crystal & symmetry & case & theory & remark & H − H(Cmce) [meV per atom] \\
\hline
cubic CSe$_{2}$ & #205 & pressurized to 0.5 GPa & r2SCAN meta-GGA & doubtful: it includes the strain energy of another functional's geometry & 4.390 \\
tetragonal CO$_{2}$ & #136 & pressurized to 6 GPa & rVV10 & - & -2.970 \\